First-principles data

Calculations on the (001) face of orthorhombic AgPd4 [Immm] (t_film = 13.8 Å) with N12 yield a work function of 4.7 eV.